Computed values

## chromium diarsenide (CrAs2) (C2/m, no. 12), (100) slab, 3.8 Å slab
PBEsol+DMFT results
highest long-lived on-site d-electron moment in the paramagnetic (PM) phase: 2.311 μ_B
largest equal-time local magnetic moment of any d shell: 2.810 μ_B